Simulation summary

[rev-vdW-DF2] elementary step CH₃CH₂I* → C₂H₅* + I* on CH₂CHCHCH₂-covered Mo(110) with 1.8 preadsorbed CH₂CHCHCH₂ per nm², 1.12 nm² cell (remark: this method missed its lab check on clean surfaces' barriers; the layer has a lower arrangement that the search missed; any barrier to entering the layer is left out; the saddle is mainly another motion than the bond's breaking; further bonds break past the saddle): transition-state energy relative to the gas-phase reactant = -1.07 eV
[RPBE//rev-vdW-DF2] reaction Ir(CH2CHCHCH2)(Cp)* → Ir(Cp)* + CH2CHCHCH2* on Ir(111) precovered with 1.9 (Cp) per nm², 1.61 nm² cell (remark: the layer has a lower arrangement that the search missed; DFT didn't follow the whole path): transition-state energy relative to the gas-phase reactant = 2.58 eV
[rev-vdW-DF2] reaction Ni(tmeda)Cl2* → Ni(CH3N(CH2)CH2CH2N(CH3)CH3)Cl2* + H* on Ni/Si-terminated NiSi(111) precovered with 2.6 H per nm², 1.54 nm² cell, tmeda: tetramethylethylenediamine (remark: this method missed its lab check on clean surfaces' barriers; only an estimate, as no saddle converged): transition-state energy relative to the gas-phase reactant = 0.45 eV
[rev-vdW-DF2] elementary step CH₃CH(CH₃)OH* → CH₃C(CH₃)OH* + H* on CH₂CHCHCH₂-covered Ru(0001) with 2.0 preadsorbed CH₂CHCHCH₂ per nm², 1.02 nm² cell (remark: this method missed its lab check on clean surfaces' barriers; any barrier to entering the layer is left out): transition-state energy relative to the gas-phase reactant = 0.23 eV
[RPBE//rev-vdW-DF2] reaction Rh(C2H4)2(Cp)* → Rh(C2H4)2* + (Cp)* on Rh(111) precovered with 10.2 O per nm², 1.57 nm² cell (remark: the barrier may be too high, as the path starts above the reactants' lowest state; DFT didn't follow the whole path): transition-state energy relative to the gas-phase reactant = 2.05 eV